Computed values

r²SCAN gives hexagonal Mg19Ca5Si12 (P-62m) an atomic volume of 21.3 A^3/atom. r²SCAN gives triclinic Ti11Ba4O26 (P1) an average volume of barium atoms by Bader partitioning of 23.7 Å^3, an average volume of titanium atoms by Bader partitioning of 7.0 Å^3 and an average volume of oxygen atoms by Bader partitioning of 13.9 Å^3.